First-principles data

When a Ga atom (bonded to 4 O; 3.35 Å from the defect) at an O vacancy holding two H (charge 0; as two H on metals; the missing O was bonded to 1 Ga and 2 Zn; nearest metals Zn at 1.7 Å, Ga at 2.2 Å, Zn at 2.6 Å, Zn at 3.3 Å and Ga at 3.7 Å) in low-density amorphous InGaZnO4 (5.53 g/cm³) is calculated with r2SCAN meta-GGA (remark: such values missed their lab check; a learned potential made the glass; includes a lasting rearrangement of the glass), the C_Q (e²qQ/h) of ⁷¹Ga is -13.1 MHz and the quadrupolar asymmetry is 0.40.